Computed values

r2SCAN+rVV10 run on methylated amorphous SiO2 (a model of SiOCH), with 2.8 Si-CH3 and 1.4 OH per nm², full inhibitor layer of acetic acid (bound by AcOH + OH* → C2H3O2* + H2O), 1.45 nm² cell, 0.7 molecules per nm² (remark: another form might fill its gaps; one patch of a glass that a learned potential made; the slab may have a lower form) finished: θ_vdW = 0.12, diameter of the widest gap between adsorbed molecules = 12.2 Å, average adsorbate height above the surface (to the top atom of each molecule) = 2.2 Å